Calculated properties

When Co2Ag (P4/mmm) is calculated with PBEsol, the V/N is 16 A^3/atom.
When Zr3HfCN3 (P3m1) (+0.75% shear strain between [1-100] and [0001]) is calculated with r2SCAN, the theoretical band gap is 0.0 eV.